compound; symmetry; case; theory; average displacement of first-nearest-neighbor atoms away from the defect site [angstrom]; maximum atomic displacement in the host lattice [angstrom]
orthorhombic B4FeHf; No. 65; neutral boron vacancy defect (site 3 of 3), 24-atom cell; r2SCAN meta-GGA; -0.037; 0.126